La3Ir2Sn7 in Cmmm by r2SCAN -> La 5d projected DOS at the Fermi level (states/eV per La atom) 0.55, La 4f projected DOS at the Fermi level (states/eV per La atom) 0.12, Ir 5d projected DOS at the Fermi level (states/eV per Ir atom) 0.52, Sn 5s projected DOS at the Fermi level (states/eV per Sn atom) 0.047, Sn 5p projected DOS at the Fermi level (states/eV per Sn atom) 0.31